Computed values

SevenNet-0+D3(BJ) (machine-learned potential) predicts that CsPbSiO₃F (P6̄m2) has an E_form of -2.08 eV/atom. DFT (PBEsol) predicts that NaLiZnO₂ (P3m1) (-2.4% [0001] uniaxial strain) has an electron band mass of 0.27 m_0. optPBE-vdW predicts that BiFe₂AlO₆ (P4/mmm) has a magnetic moment per atom of 0.54 Bohr magnetons per atom. HSE06 hybrid DFT gives In₂Al₅P₃As₄ (R3m) a calculated min. direct gap of 1.824 eV. r2SCAN meta-GGA predicts that NiAs-type NbS (P6₃/mmc) (starting prototype: NiAs) has a cell parameter a of 3.294 Å, a unit-cell parameter c of 6.630 Å, a crystal density of 6.663 g cm⁻³, an average nearest-neighbour interatomic distance of 2.523 Å and a shortest Nb nearest-neighbor distance of 2.523 Å. In experiments on it, a = 3.32, c = 6.46 Å (NiAs type, with excess S, X-ray powder diffraction). HSE06 hybrid DFT gives YInRu₂O₇ (Imma) (remark: not the ground state) an E_form of -1.81 eV/atom. HSE06 hybrid DFT predicts that V4InC2As (P-6m2) (remark: without LO-TO splitting) has a highest Γ-point phonon frequency of 660 cm⁻¹. MACE-MPA-0 (machine-learned potential) predicts that Cu₆Fe₂ZrS₈ (P4̄m2) (remark: not the ground state) has an elastic tensor component C44 of 29.88 GPa, a Poisson's ratio (Voigt–Reuss–Hill average) of 0.345, a polycrystalline longitudinal sound velocity of 4.599 km s⁻¹, a transverse acoustic velocity v_T in polycrystalline form of 2.236 km s⁻¹ and a Debye temperature Θ_D from the average sound velocity of 284.1 K. r2SCAN meta-GGA predicts that Ag₂CdSiS₂Se₂ (C2) (-1.6% [010] uniaxial strain) has an atomic volume of 23.8 Å^3/atom. PBEsol+D3(BJ) predicts that In₂GaPBi₂ (I4̄m2) has a calculated bandgap of 0.00 eV. r2SCAN meta-GGA predicts that VCoSb (F4̄3m) (parallel spins) has a maximum site-projected spin moment of 1.557 Bohr magnetons. DFT (PBEsol) gives W₄Ag (I4/m) an atomic volume of 15.9 Å^3/atom. MACE-MPA-0 (machine-learned potential) predicts that TiVMn₂S₈ (P1) (remark: doubtful: it includes the strain energy of another functional's geometry) has an E_form of -0.79 eV/atom. DFT (PBEsol) gives HfZr₇ (Immm) an atomic volume of 22.2 Å^3/atom. HSEsol gives Sc3Ag3Te2Se4 (C2/m) a calculated bandgap of 1.23 eV. PET-OMat-S (machine-learned potential) predicts that 2H-CuAlO₂ (under uniaxial strain of +2.4% in the [112̄0] direction, other dimensions fixed) has an energy difference ΔE with respect to the unstrained lattice of 4.750 meV atom⁻¹ and an applied uniaxial stress (σ > 0 for tension) of 6.042 GPa. r2SCAN meta-GGA predicts that Cu₂SiS₃ (Imm2) has an atomic volume of 17.4 Å^3/atom. MACE-MPA-0 (machine-learned potential) predicts that NiCu₂ (Cmcm) has an atomic volume of 11.6 Å^3/atom. DFT-LDA gives D022 NbPd₃ (I4/mmm) (+2.4% (001) biaxial strain) a N(E) within ~0.2 eV of E_F of 0.483 states/eV per atom, an avg. Fermi velocity v_F of 4.448 10⁵ m/s, an energy difference ΔE with respect to the unstrained lattice of 16.01 meV atom⁻¹ and an average in-plane stress (σ_xx + σ_yy)/2 (tensile > 0) of 6.931 GPa. DFT (PBEsol) predicts that Sn6Te5Se (C2/m) has a polycrystalline shear modulus in the Voigt-Reuss-Hill approximation of 29.37 GPa, a Young's modulus E in the Hill approximation of 73.18 GPa, a Poisson's ratio (Voigt–Reuss–Hill average) of 0.246, a polycrystalline longitudinal sound velocity of 3.652 km s⁻¹, a transverse acoustic velocity v_T in polycrystalline form of 2.120 km s⁻¹ and a Debye temperature Θ_D from the average sound velocity of 224.8 K. DFT (PBEsol) gives ScNbMn₄ (P4/mmm) a N(E) within ~0.2 eV of E_F of 1.106 states/eV per atom. optPBE-vdW predicts that CuAuLi₈ (I4₁/a) (-1% (001) biaxial strain) has a N(E) within ~0.4 eV of E_F of 0.370 states/eV per atom. PET-OMat-S (machine-learned potential) predicts that Cu₂ZnZrSe₄ (Ama2) has an E_form of -0.64 eV/atom. AK13 predicts that Cu₂AgInTiSe₄ (P4̄2m) has an electron band mass of 1.89 m_0.